Simulation summary

RbInMo₂O₈ (space group P3̄m1, #164) by HSE06 -> softest optical mode frequency at q = 0 (negative if unstable) 33.99 1/cm
V3PtS3Se5 (space group P3m1) by rev-vdW-DF2 (remark: doubtful: it includes the strain energy of another functional's geometry) -> formation enthalpy -0.67 eV/atom
NiZn2Si (space group I4/mmm), on the lattice of NiCu2Si by PBEsol -> average DOS within approximately ±0.2 eV of the Fermi level 0.351 states/eV per atom, mean carrier speed at the Fermi energy 6.750 10⁵ m/s, maximum local spin moment 0.000 Bohr magnetons
CuSnF₆ (space group P1̄, #2) by PBEsol -> maximum local spin moment 0.753 Bohr magnetons
NbPt₃ (space group Pm3̄m, #221), on the lattice of NbRh3 by LDA+SOC -> average DOS within approximately ±0.2 eV of the Fermi level 1.223 states/eV per atom
Ni₅Sn (space group Cmmm, #65) by PBEsol+DMFT -> maximum dynamically screened moment of a d shell in the paramagnetic state 0.198 Bohr magnetons, maximum instantaneous local moment of a d shell 1.014 Bohr magnetons, quasiparticle mass enhancement 1/Z 1.841
MgCu₄Te₂Se₃ (space group P1, #1) by PBEsol+DMFT -> maximum dynamically screened moment of a d shell in the paramagnetic state 0.016 Bohr magnetons, maximum instantaneous local moment of a d shell 0.428 Bohr magnetons, quasiparticle mass enhancement 1/Z 1.009
MgCd2HgS4 (space group Pm), -1.2% uniaxial strain along [001] by rSCAN -> calculated band gap 1.51 eV
LaRh₂B₂N (space group I4/mmm, #139) by r2SCAN-L -> formation enthalpy -1.00 eV/atom
MoSiSb (space group I4mm, #107) by r²SCAN -> density 7.978 g/cm^3, ⟨dNN⟩ 2.667 Å, unit-cell parameter a 3.365 Å, lattice constant c 9.037 Å, mean bond length between the Si site and its 10 nearest neighbours 2.838 Å
CuSi (space group Immm, #71), at 2.5 GPa by PBEsol -> cell volume per atom 13.4 Å^3/atom
PbSi₃CGe₃ (space group Amm2, #38), +0.75% biaxial strain in the (010) plane by LDA -> cell volume per atom 18.7 Å^3/atom
Ba₂Au₂Sn (space group C2/m, #12) by HSE06 -> cell volume per atom 30.6 Å^3/atom
NiWO₄ (space group P2/c, #13), +2% biaxial strain in the (001) plane by TASK (remark: not the ground state) -> net magnetic moment μ 0.33 Bohr magnetons per atom
NiAs-type MgS by AFQMC -> crystal binding energy relative to isolated atoms 4.006 eV/atom; vs experiment: MgS (Fm-3m): cohesive energy = 739 kJ/mol, or 3.83 eV per atom (heats of formation)
stannite Cu₂HgSiTe₄ by r²SCAN -> unit-cell parameter a 6.152 Å, lattice constant c 11.84 Å, density 6.419 g/cm^3, ⟨dNN⟩ 2.596 Å; vs experiment: a = 6.092, c = 11.831 Å (tetragonal), density = 6.5416 g/cm³ (tetragonal, calculated from X-ray cell)